First-principles data

With PBEsol ΔSCF on r2SCAN+rVV10 geometries, we obtain for a C atom (in C9H24N3Zr; bonded to 2 H, N and C; C-N 1.45 Å, C-C 1.53 Å; one of 2 alike) of reacted Zr(NEtMe)4 (split into C9H24N3Zr (on O and Si) and C3H8N (on Si)) on dried amorphous SiO2, with strained, exposed Si and 1.4 free OH per nm² (coverage 0.69 per nm²) (remark: its lab check passed, but had no case like this; one small patch, and a learned potential made the glass; the surface is metastable, as it has a lower form; other products may be lower) a C 1s binding energy (referenced to the vacuum level of the adsorbate-free surface, calibrated to one measured line) of 291.17 eV. Calculations on a C atom (in C6H14NSi; bonded to 3 H and C; one of 4 alike) of reacted SiH3(NiPr2) (split into C6H14NSi (on O and Ru) and 3 × H (on Ru)) on Ru(0001) surface with a 1/4 ML p(2×2) oxygen adlayer in hcp hollow sites (0.99 nm⁻² coverage) with RPBE ΔSCF on r2SCAN+rVV10 geometries (remark: its lab check passed, but had no case like this; other products may be lower; the hole is probably overscreened in this small cell) yield an E_B(C 1s) (E_F = 0, calibrated to one experimental line) of 284.61 eV. With PBEsol ΔSCF on r2SCAN+rVV10 geometries, we obtain for a C atom (bonded to 3 H and C) of intact adsorbed butanal on uncovered (110) face of molybdenum (0.89 nm⁻² coverage) (remark: its lab check passed, but had no case like this; the hole is probably overscreened in this small cell) an E_B(C 1s) (E_F = 0, calibrated to one experimental line) of 285.04 eV. Calculations on a C atom (bonded to H and 2 C; C-C 1.35 to 1.46 Å; the lower in binding energy of 2 such) of gaseous 1-methylcyclopentadiene (MeCpH) (free gas-phase molecule) with r2SCAN ΔSCF on r2SCAN+rVV10 geometries yield a binding energy E_b of the carbon 1s level with respect to the vacuum level on a scale anchored to one measured peak of 289.90 eV, a C 1s core-level shift with respect to C bound to 4 H atoms in gaseous CH₄ of -0.94 eV, a C 1s binding-energy shift excluding final-state relaxation, relative to C coordinated to 4 H in gaseous CH₄ of 0.29 eV and a final-state contribution to the C 1s core-level shift relative to C bonded to 4 H in gas-phase CH₄ of -1.23 eV. Calculations on a C atom (in C5H5Ru; bonded to H, 2 C and Ru; one of 5 alike) of the adsorbed product of the step RuCp2 → Ru(C5H5)* + C5H5* on bare Ir(111) (coverage 0.98 per nm²) with r2SCAN ΔSCF on r2SCAN+rVV10 geometries (remark: its lab check passed, but had no case like this; the product may have lower forms) yield an E_B(C 1s) (E_F = 0, calibrated to one experimental line) of 284.52 eV. Calculations on a C atom (bonded to 3 H and O) of gaseous 1-methoxy-2-methyl-2-propanol (Hmmp) (free gas-phase molecule) with PBEsol ΔSCF on r2SCAN+rVV10 geometries yield a binding energy E_b of the carbon 1s level with respect to the vacuum level on a scale anchored to one measured peak of 292.29 eV and a C 1s core-level shift with respect to C bound to 4 H atoms in gaseous CH₄ of 1.45 eV. With r2SCAN ΔSCF on r2SCAN+rVV10 geometries, we obtain for a C atom (bonded to H, 2 C and Pt; one of 3 alike) of intact adsorbed Pt(MeCp)Me3 on InGaZnO₄ (amorphous, bare surface) (0.86 nm⁻² coverage) (remark: its lab check passed, but had no case like this; one small patch, and a learned potential made the glass) a C 1s binding energy (referenced to the vacuum level of the adsorbate-free surface, calibrated to one measured line) of 290.75 eV. With PBEsol ΔSCF on r2SCAN+rVV10 geometries, we obtain for a C atom (in C4H12NSi; bonded to 3 H and C; one of 2 alike) of the adsorbed product of the step Si-H* + SiH2(NEt2)2 → Si-SiH2(NEt2)* + HNEt2 on Si(100)-(2×1), with one H on each dimer atom (coverage 0.85 per nm²) (remark: its lab check passed, but had no case like this; the product may have lower forms) a C 1s binding energy (referenced to the vacuum level of the adsorbate-free surface, calibrated to one measured line) of 289.44 eV.